Simulation summary

Li2TaVO6 (R3) was studied in PW91, where its calculated band gap equals 2.33 eV. Within PW91, a free-standing 2D crystal of cadmium(II) fluoride (+3% biaxial strain in its plane) is found to have a calculated band gap of 3.78 eV.